* ErNbC2 (space group R-3m): r²SCAN magnetic moment 0.74 μB/atom
* MnNiTe2 (space group R-3m): optB88-vdW (remark: doubtful) magnetic moment 0.80 μB/atom
* TlCr₅O₈ (space group Pmna): PBE+U magnetic moment 1.21 μB/atom
* CoCu (space group P-6m2): LDA (VWN) magnetic moment 0.75 μB/atom